| compound | symmetry | system | method | result | expt. |
|---|---|---|---|---|---|
| cubic TiSrO3 | No. 221 | - | r2SCAN+U+rVV10 | bulk modulus 193 GPa | bulk modulus 177 GPa (cubic perovskite, 298 K) |
| bismuth indium sulfide (BiInS3) | No. 11 | - | r2SCAN+rVV10 | elongation of the equilibrium shape 1.1; flatness of the equilibrium shape 1.31; share of the equilibrium shape on its main form of face 23 %; mean surface energy of the equilibrium shape 0.43 J/m²; formation energy of a 5 nm particle -0.508 eV per atom; sphericity of the equilibrium shape 0.91 | - |
| iron aluminum silicide (Fe3AlSi5) | No. 35 | - | r2SCAN meta-GGA | shear modulus 130 GPa; Young's modulus 317 GPa | - |
| Pd3S8 | R-3 | - | r2SCAN+rVV10 | volume 18.0 Å³ per atom | - |
| Mg3Zn5Pt4O16 | Cm | - | r2SCAN meta-GGA | volume 11.1 Å³ per atom | - |
| Al2PtRhNi2NaRbSi2 | No. 25 | - | r2SCAN+rVV10 | formation energy -0.50 eV per atom | - |
| Sr-Ni compound Sr3Ni4 | No. 164 | (0001) surface | RPBE | adsorption energy of H by RPBE -0.52 eV; adsorption energy of CO by RPBE -0.43 eV; adsorption energy of H less that of CO by RPBE -0.09 eV | - |
| Pd-Hg compound PdHg2 | No. 65 | - | r2SCAN+rVV10 | formation energy -0.14 eV per atom | - |
| nickel palladium gallium silicide (Ni2Pd4GaSi5) | No. 4 | - | r2SCAN meta-GGA | density 7.50 g/cm³; energy above competing phases 29 meV/atom; cohesive energy 4.83 eV/atom; states at Fermi level 0.24 per eV per atom | - |
| tin tantalum sulfide (SnTaS3) | No. 1 | - | r2SCAN+rVV10 | calculated band gap 0.00 eV | - |
| Ti-Fe-Co compound Ti2FeCo | No. 225 | (110) surface | r2SCAN meta-GGA | surface energy 2.41 J/m² | - |
| Y3LiSiS7 | No. 173 | - | r2SCAN meta-GGA | volume 20.0 Å³ per atom | - |